DFT results

tetragonal NiCuN (P4/nmm, No. 129), P = 12 GPa; GGA-PBEsol (remark: without LO-TO splitting); highest Γ-point phonon frequency: 552 cm-1
cubic TiCu2Al (Fm-3m, No. 225); EAM (force field) (remark: without LO-TO splitting); highest Γ-point phonon frequency: 244 cm-1
trigonal MgYAu2Cd2 (P-3m1, No. 164), under biaxial strain of +1.5% in the (0001) plane, other dimensions fixed; HSE06 hybrid DFT (remark: without LO-TO splitting); highest Γ-point phonon frequency: 224 cm-1
trigonal In3NAs2 (P3m1, No. 156), (10-10)-plane biaxial strain: -2%; PET-MAD-S 1.6 (machine-learned potential) (remark: without LO-TO splitting); highest Γ-point phonon frequency: 525 cm-1
tetragonal strontium thioaluminate (I422, No. 97); r²SCAN+D3(BJ)-ATM (remark: without LO-TO splitting); highest Γ-point phonon frequency: 522 cm-1
tetragonal Pd7In (I4/mmm, No. 139), uniaxial [100] strain of +2%; r2SCAN meta-GGA (remark: without LO-TO splitting); highest Γ-point phonon frequency: 208 cm-1
orthorhombic BSeF (Amm2, No. 38), fixed BSF cell; HSE06+D3 (remark: without LO-TO splitting); highest Γ-point phonon frequency: 1371 cm-1
orthorhombic InAl2N3 (Cmc2_1, No. 36); GGA-PBEsol (remark: without LO-TO splitting); highest Γ-point phonon frequency: 714 cm-1
GaAl3AsBi3 (P3m1); GGA-PBEsol (remark: without LO-TO splitting); highest Γ-point phonon frequency: 335 cm-1
tetragonal La2TiNbGe2 (P-4m2, No. 115), (001)-plane biaxial strain: +2%; r2SCAN meta-GGA (remark: without LO-TO splitting); highest Γ-point phonon frequency: 239 cm-1
orthorhombic Mo3In (Cmmm, No. 65); GGA-PBEsol (remark: without LO-TO splitting); highest Γ-point phonon frequency: 249 cm-1
monoclinic Na2Ga2OSe3 (C2, No. 5); HISS (remark: without LO-TO splitting); highest Γ-point phonon frequency: 662 cm-1
rhombohedral SrTlB2O6 (R-3, No. 148); MACE-MPA-0 (machine-learned potential) (remark: without LO-TO splitting); highest Γ-point phonon frequency: 1044 cm-1
hexagonal ZrTaSi (P-62m, No. 189); MACE-MPA-0 (machine-learned potential) (remark: without LO-TO splitting); highest Γ-point phonon frequency: 449 cm-1
Pd3Cu2 (R-3m), at 8 GPa; MACE-MPA-0 (machine-learned potential) (remark: without LO-TO splitting); highest Γ-point phonon frequency: 250 cm-1
TaWAl2 (Pm); HSE06 hybrid DFT (remark: without LO-TO splitting); highest Γ-point phonon frequency: 374 cm-1
tetragonal Rb2MgSiS4 (I-42m, No. 121); MACE-MPA-0 (machine-learned potential) (remark: without LO-TO splitting); highest Γ-point phonon frequency: 477 cm-1
tetragonal Zr6WPt (I4/mmm, No. 139), P = 3 GPa; EAM (force field) (remark: doubtful: it relaxed to a cell whose proportions differ from the given one's by over 8%; without LO-TO splitting); highest Γ-point phonon frequency: 212 cm-1
hexagonal WMoS4 (P-6m2, No. 187); r²SCAN+D3(BJ) (remark: without LO-TO splitting); highest Γ-point phonon frequency: 474 cm-1
tetragonal CaSnN2 (P4/nmm, No. 129); GGA-PBEsol (remark: without LO-TO splitting); highest Γ-point phonon frequency: 710 cm-1
orthorhombic Cd3ZnS2Te2 (Pmm2, No. 25); optB88-vdW (remark: without LO-TO splitting); highest Γ-point phonon frequency: 261 cm-1
cubic IrPdCuGa (F-43m, No. 216), (001)-plane biaxial strain: +2%; r2SCAN meta-GGA (remark: without LO-TO splitting); highest Γ-point phonon frequency: 207 cm-1
rhombohedral Zn3Sn (R-3m, No. 166); PET-OMat-S (machine-learned potential) (remark: without LO-TO splitting); highest Γ-point phonon frequency: 177 cm-1
Ta3AlC2 (P63/mmc), +0.5% uniaxial strain along [1-100]; GGA-PBEsol (remark: without LO-TO splitting); highest Γ-point phonon frequency: 706 cm-1